Computed values

According to DFT-r2SCAN, ordered Mg0.5Zn0.5Pd (P4/mmm) has a net magnetic moment μ of 0.00 Bohr magnetons per atom. According to r²SCAN+D4, ordered W0.5Mo0.5Se0.5S1.5 (P3m1) has a net magnetic moment μ of 0.00 Bohr magnetons per atom.